First-principles data

With HISS, we obtain for AuPd2Zn [P4/mmm, No. 123] (remark: doubtful: it relaxed to a cell whose proportions differ from the given one's by over 8%) a wavenumber of the lowest-lying optical phonon at the Brillouin zone centre (negative if imaginary) of 62.59 cm-1.
With GGA-PBEsol, we obtain for AgVF6 [C2/m, No. 12] (-1% uniaxial strain along [010]) a wavenumber of the lowest-lying optical phonon at the Brillouin zone centre (negative if imaginary) of -35.43 cm-1.
With r²SCAN, we obtain for Sr5MgS6 [C2/m, No. 12] a wavenumber of the lowest-lying optical phonon at the Brillouin zone centre (negative if imaginary) of 88.55 cm-1, a mean electronic dielectric constant ε_∞ of 4.428 and a static refractive index n(0) averaged over directions of 2.104.
Calculations on CdZn3Se4 [R3m] (-2.4% biaxial strain in the (11-20) plane) with Stillinger-Weber (force field) yield a wavenumber of the lowest-lying optical phonon at the Brillouin zone centre (negative if imaginary) of 49.42 cm-1.
With GGA-PBEsol, we obtain for pyrochlore La2Hf2O7 a wavenumber of the lowest-lying optical phonon at the Brillouin zone centre (negative if imaginary) of 52.80 cm-1, a mean electronic dielectric constant ε_∞ of 4.706, a static refractive index n(0) averaged over directions of 2.169 and an optical birefringence (extraordinary minus ordinary) of 0.000.
With GGA-PBEsol, we obtain for Sc2AgC [R-3m, No. 166] a wavenumber of the lowest-lying optical phonon at the Brillouin zone centre (negative if imaginary) of 88.13 cm-1.
With BEEF-vdW, we obtain for Zr2MoPd [P4/mmm, No. 123] a wavenumber of the lowest-lying optical phonon at the Brillouin zone centre (negative if imaginary) of 98.20 cm-1.
Calculations on InGa3P2Sb2 [R3m, No. 160] (on the lattice of InGa3As2Sb2) with GGA-PBEsol yield a wavenumber of the lowest-lying optical phonon at the Brillouin zone centre (negative if imaginary) of 32.13 cm-1.
With rigid-ion Morse (force field), we obtain for MnSiO3 [R-3] (+1.6% biaxial strain in the (0001) plane, other dimensions held) a wavenumber of the lowest-lying optical phonon at the Brillouin zone centre (negative if imaginary) of 149.3 cm-1.
Calculations on BaSrTe2 [R-3m, No. 166] with GGA-PBEsol yield a wavenumber of the lowest-lying optical phonon at the Brillouin zone centre (negative if imaginary) of 80.81 cm-1, an average κ_L at 300 K of 6.078 W m-1 K-1, a κ_ph(300 K) perpendicular to the c axis of 6.007 W m-1 K-1, a lattice contribution to the c-axis thermal conductivity at 300 K of 6.218 W m-1 K-1 and an orientation-averaged phonon thermal conductivity at 300 K for isotopically pure material of 6.241 W m-1 K-1.
With MACE-MPA-0 (machine-learned potential), we obtain for Cd2Zn2S3Te [P3m1, No. 156] (on the lattice of Mg2Zn2S3Te) a wavenumber of the lowest-lying optical phonon at the Brillouin zone centre (negative if imaginary) of 16.81 cm-1.
With PBEsol+D3(BJ), we obtain for SrS3 [Aea2, No. 41] a wavenumber of the lowest-lying optical phonon at the Brillouin zone centre (negative if imaginary) of 55.09 cm-1.